Simulation summary

(100) Pu2C3-type diyttrium tricarbide surface, terminated by Y2C over Y2C / DFT (r2SCAN) / workfunction 3.14 eV
(011) orthorhombic Pt3 Si1 surface [Pnma], terminated by Pt over PtSi / DFT (r2SCAN) / outward displacement of the outermost Pt atoms relative to the slab centre -0.14 Å